transition-state theory on r²SCAN+rVV10 run on otherwise H-covered Si(110), reaction Si2Cl6(g) → Si2Cl5* + Cl* (dissociative adsorption) at two bonded surface atoms (bare Si and bare Si), 1.25 nm² cell (remark: this method missed its lab check on barriers) finished: common logarithm of the reaction rate in s⁻¹ per open site under 1 Torr of reactant gas at 400 °C = 0.5, common logarithm of the reaction rate in s⁻¹ per open site under 1 Torr of reactant gas at 600 °C = 0.5, common logarithm of the reaction rate in s⁻¹ per open site under 1 Torr of reactant gas at 800 °C = 0.5, common logarithm of the reaction rate in s⁻¹ per open site under 1 Torr of reactant gas at 1000 °C = 0.5, log10 of the first-order rate constant in s⁻¹ for barrier crossing from the adsorbed state at 400 °C = 9.7, log10 of the first-order rate constant in s⁻¹ for barrier crossing from the adsorbed state at 600 °C = 10.2
transition-state theory on r²SCAN+rVV10 run on OH-terminated SiO2(101) (α-cristobalite, single silanols, 4.9 OH nm⁻²), etch step (*NH)SiF3 + H2O(g) → *NH2 + SiF3(OH)(g) (H2O breaking the last Si-N back bond), 1.63 nm² surface cell (remark: this method missed its lab check on barriers) finished: log10 of the elementary-step rate per free surface site in s⁻¹ from the gas at p = 1 Torr and T = 250 °C = -3.5, log10 of the elementary-step rate per free surface site in s⁻¹ from the gas at p = 1 Torr and T = 600 °C = -1.4, base-10 logarithm of the first-order rate constant in s⁻¹ for reaction of the adsorbed reactant at 25 °C = -8.8, base-10 logarithm of the first-order rate constant in s⁻¹ for reaction of the adsorbed reactant at 250 °C = -0.1, base-10 logarithm of the first-order rate constant in s⁻¹ for reaction of the adsorbed reactant at 600 °C = 4.6